DFT results

scheelite-type sodium lanthanum tungstate [I-4]; HSE06+D3; calculated direct band gap: 5.84 eV; calculated band gap with SOC: 5.75 eV; ρ_calc: 6.77 g cm⁻³; signed distance to the hull of all other phases (positive above): -29 meV atom⁻¹ [measured: NaLaW2O8 (I41/a): optical gap = 4.07 eV (powder, UV absorption spectroscopy)]
BaSb2B2O7 [R32]; HSE06; calculated direct band gap: 4.07 eV; calculated band gap with SOC: 3.53 eV
Ba2CuScO4 (barium copper scandium oxide) [P4/mmm]; HSE06; calculated direct band gap: 3.53 eV
Cs2SiP2 [Ibam]; r2SCAN; calculated direct band gap: 1.96 eV
La3AlSe6 (lanthanum aluminum selenide) [Cmc21]; HSE06; calculated direct band gap: 2.62 eV; calculated band gap with SOC: 2.59 eV
Ca3Hg2Se5 [I-4m2]; HSE06; calculated direct band gap: 1.52 eV
zinc aluminate spinel; HSE06; calculated direct band gap: 5.99 eV; ρ_calc: 4.62 g cm⁻³; signed distance to the hull of all other phases (positive above): -70 meV atom⁻¹ [measured: density = 4.61 g/cm³ (spinel, X-ray density)]
Ga10Ge2O19 [Cmc21]; HSE06; calculated direct band gap: 3.44 eV; calculated band gap with SOC: 3.44 eV; ρ_calc: 4.98 g cm⁻³; signed distance to the hull of all other phases (positive above): 45 meV atom⁻¹
Ruddlesden-Popper Ca4Ti3O10; HSE06; calculated direct band gap: 4.10 eV; ρ_calc: 3.90 g cm⁻³; signed distance to the hull of all other phases (positive above): 17 meV atom⁻¹
monoclinic rubidium tantalate [C2/m]; HSE06; calculated direct band gap: 5.27 eV; calculated band gap with SOC: 5.14 eV
Ba2HfTiO6 [Fm-3m]; HSE06; calculated direct band gap: 4.03 eV; calculated band gap with SOC: 4.00 eV; ρ_calc: 7.34 g cm⁻³; signed distance to the hull of all other phases (positive above): 5 meV atom⁻¹ [measured: BaHf0.5Ti0.5O3 (alloy, amorphous): optical gap = 4.6 eV (film, spectroscopic ellipsometry)]
BaLaCuSe3 (barium lanthanum copper selenide) [Pnma]; HSE06; calculated direct band gap: 1.97 eV